First-principles data

antipolar Hf0.5Zr0.5O2 (Pbca, No. 61) with 1.56% C occupancy of the anion positions and 1.56% of the O positions unoccupied to compensate, zero stress, one Hf16Zr16CO62 special quasirandom structure (SQS) / r2SCAN+rVV10 / effective number of nearest neighbors of Hf: 6.7 / mean interatomic distance from Hf to its bonded neighbors: 2.134 Å / effective number of nearest neighbors of Zr: 6.7 / mean interatomic distance from Zr to its bonded neighbors: 2.150 Å / effective number of nearest neighbors of O: 3.4 / mean interatomic distance from O to its bonded neighbors: 2.140 Å
pristine Ir(111) slab, band of the symmetric C-H stretch of CH2 bonded to C and Ir (mixed with the antisymmetric C-H stretch of CH3 bonded to C; one mode per cell) at the reacting site after the step ZnEt2 → ZnEt* + Et*, computational cell 1.0 nm² in area / GGA-PBEsol (remark: not checked against measurements; the product may have lower forms) / infrared intensity per cell for polarization perpendicular to the surface: 1.4 km/mol